Computed values

Formula	System	Method	Remark	Result
bare Mo(110) versus AlN(0001), with NH<sub>2</sub> on three in four of the top Al atoms and NH<sub>3</sub> on the rest	initial uptake of MoCl5 after the inhibitor 3-hexyne (100 Pa; a layer with a one-molecule gap in each cell wherever it stays), precursor at 10 Pa	transition-state theory on optB88-vdW//r2SCAN+rVV10 (no better than guessing on published processes)	r2SCAN+rVV10 missed its lab check on sticking probabilities; first steps on ideal surfaces, not a film's selectivity; this approach missed its lab check on selectivity; uptake on AlN may be too low; uptake on Mo(110) may be too high	log10 of the uptake rate ratio of Mo(110) to AlN at 250 °C 2.9; log10 of the uptake rate ratio of Mo(110) to AlN at 400 °C 3.4; log10 of the uptake rate ratio of Mo(110) to AlN at 550 °C 3.6
chlorine-terminated Si(001)-2×1 surface	reaction P(SiH3)3(g) + Cl* → P(SiH3)2* + SiH3Cl(g) (exchange with a surface group; the two bonds swap partners) at a surface Ge atom next to Si, 2.36 nm² cell	ωB97M-V//r2SCAN+rVV10	not checked against measurements	energy of adsorption before reaction, with negative values for bound states -0.39 eV; net reaction energy including product desorption, from separated reactants to separated products -0.42 eV; energy of reaction from isolated reactants to adsorbed products, before any product desorbs -0.32 eV
a-SiO<sub>2</sub> (4.1 OH/nm²)	phenol adsorbed, 1.45 nm² cell	transition-state theory on optB88-vdW//r2SCAN+rVV10	not checked against measurements; one patch of a glass that a learned potential made; the reference surface relaxed to a lower form; the slab has a lower form	Arrhenius activation energy E<sub>a</sub>,des for desorption of the intact molecule, T = 250 °C 1.21 eV; log10(k<sub>des</sub>/s⁻¹) for molecular desorption at 150 °C 3.7; log10(k<sub>des</sub>/s⁻¹) for molecular desorption at 250 °C 6.5; log10(k<sub>des</sub>/s⁻¹) for molecular desorption at 350 °C 8.3; log10(k<sub>des</sub>/s⁻¹) for molecular desorption at 450 °C 9.6
Ga<sub>2</sub>O<sub>3</sub> glass	reaction Ga-O + H2O → Ga-OH + H-O of one molecule with one Ga-O bond, lowest found in a search over such bonds	rev-vdW-DF2 on r2SCAN+rVV10 geometries	the same calculation in r2SCAN+rVV10 missed its lab check on reaction energies; a learned potential made the glass; the search is unsure in glasses with a metal; the attacked bond doesn't fully break	E(product) − E(empty glass) − E(free molecule) -1.10 eV
the gas-phase reaction CH3F → CH2F + H	-	a collision-limit estimate on ωB97M(2)//PBE0-D3(BJ)	not checked against measurements	common logarithm of an upper bound on the high-pressure-limit rate constant in s⁻¹ at 200 °C -29.6; common logarithm of an upper bound on the high-pressure-limit rate constant in s⁻¹ at 300 °C -21.4; common logarithm of an upper bound on the high-pressure-limit rate constant in s⁻¹ at 400 °C -15.6
organosilicate glass (SiCOH) with CH2 as a quarter of its bridges (modelled as Si32C16O48H32)	reaction Si-O + HF → Si-F + H-O of one molecule with one Si-O bond, at one 1.62 Å bond picked as typical, with the attacked Si bonded to 4 O, and the leaving O to 2 Si at an angle of 144° to the bond	PBE0-D3(BJ) on r2SCAN+rVV10 geometries	the same calculation in r2SCAN+rVV10 missed its lab check on reaction energies; the glass is a bond-switching model	E(product) − E(empty glass) − E(free molecule) 0.31 eV
the gas-phase ion-pair formation e⁻ + SnHF → SnH⁺ + F⁻ + e⁻	-	ωB97M-V//ωB97X-D3(BJ)	not checked against measurements	thermochemical reaction threshold ΔE(0 K) 8.86 eV
hydroxylated α-Al2O3(0001), with 15.3 bridging OH per nm²	Cl atom (in HCl, which has no bond to the surface; bonded to H; accepting an H bond from O, donating an H bond to O) of reacted PCl3 (split into Cl2P (on O) and HCl (with H from the slab, with no bond to the surface)), coverage 0.73 per nm²	HSE06 ΔSCF on r2SCAN+rVV10 geometries	not checked against measurements; other products may be lower	Cl 2p3/2 binding energy shift relative to Cl bonded to P in gas-phase PCl<sub>3</sub> -3.47 eV
amorphous In-Ga-Zn oxide (In:Ga:Zn = 4:1:1)	In atom (with a share of the trapped electrons; neighbours O at 2.09, 2.09 and 2.11 Å; nearest metal Ga at 2.61 Å; 2.21 Å from the defect) at an O vacancy holding one H (charge -1; as H on metal; the missing O was bonded to 3 In and 1 Ga; nearest metals In at 2.2 Å, In at 2.2 Å, Ga at 2.6 Å, In at 2.9 Å and In at 3.0 Å)	HSE06 ΔSCF on r2SCAN geometries	not checked against measurements; a learned potential made the glass; metals trap two of the electrons, and in HSE06 such forms are almost never as stable as charge +1; includes a lasting rearrangement of the glass; without the cell's charged background, about 0.2 eV higher per unit of positive charge	indium 3d core-level binding energy minus its mean value in the film without defects -0.23 eV
Si(111) surface with each topmost Si atom bonded to one Br atom	etch step (*Si)3SiBr + H2O(g) → (*Si)2SiBr(OH) + *SiH (H2O breaking the Si-Si back bond), 1.15 nm² cell	r2SCAN+rVV10	not checked against measurements	energy change on adsorption of the intact reactant (negative if bound) -0.08 eV; energy change on forming the product from the separated reactants 0.73 eV
gaseous GaCl	name: gallium monochloride	ωB97X-D3(BJ)	-	distance between the gallium and chlorine atoms 2.207 angstrom
AlH3(N(CH3)3) adsorbed on Al-terminated Al3Ta(110) precovered with 3.6 N(CH3)2 per nm²	1.4 nm² cell	rev-vdW-DF2	an adsorbed state may be short-lived	q<sub>Bader</sub>(ads) 0.00 e; adsorption-induced work function change -0.16 eV; largest harmonic frequency of the adsorbed species 3048 cm-1
the aqueous half-reaction [Ru(NH3)6]³⁺ + e⁻ ⇌ [Ru(NH3)6]²⁺	-	ωB97M-V/C-PCM//B3LYP-D4 with no outer waters and a literature proton hydration energy	the same calculation in ωB97M-V/SMD missed its lab check	standard electrode potential vs SHE 0.61 V
amorphous InGaZnO<sub>4</sub> with a low mass density of 5.53 g cm⁻³	Zn atom (neighbours O at 1.90, 1.99, 2.02, 2.21 and 2.36 Å; nearest metal Ga at 2.78 Å), defect-free, quenched sample 5	r2SCAN	not checked against measurements; a learned potential made the glass	initial-state contribution to the Zn 1s binding energy shift from the average over Zn atoms in the defect-free film 0.05 eV
H adatom on Ru(0001) already carrying 7.9 O atoms/nm²	1.02 nm² cell	optB88-vdW//rev-vdW-DF2	the same calculation in rev-vdW-DF2 missed its lab check on clean surfaces	H<sub>2</sub>(g)-referenced formation energy -0.13 eV; adsorption energy relative to that on the clean surface (positive = destabilized) 0.43 eV
amorphous multicomponent oxide with In, Ga and Zn cations in a mole ratio of 3:1:2	O atom (bonded to 1 In, 1 Ga and 1 Zn at 1.87 to 2.09 Å), defect-free, quenched sample 1	r2SCAN	such values missed their lab check; a learned potential made the glass	oxygen-17 quadrupolar coupling C_Q 6.24 MHz; quadrupolar asymmetry 0.54